Simulation summary

Calculations on orthorhombic CaPb2Hf3O9 (Cmmm, #65) (at p = 3 GPa) with DFT-r2SCAN yield a lattice constant a of 5.782 Å, a lattice constant b of 17.30 Å, a lattice constant c of 4.071 Å, a density of 9.248 g/cm³, a mean distance to the nearest neighbour of 2.173 Å and a shortest distance from Hf to its first shell of neighbours of 2.029 Å. With DFT-PBEsol, we obtain for rhombohedral ordered AlAs0.75Sb0.25 (R3m, #160) ([0001] axis strained uniaxially by -1%) a hole mass (harmonic mean over directions) of 0.253 m_e, an energy relative to the unstrained cell of 0.904 meV/atom and a uniaxial stress, positive in tension of -1.149 GPa. With DFT-HSE06, we obtain for BaPb2O3 (C2/c) (at 2 GPa) a calculated band gap of 2.50 eV. Calculations on tetragonal MgFeO2 (P4/mmm, #123) with RPA@r²SCAN yield a formation energy of -2.19 eV per atom.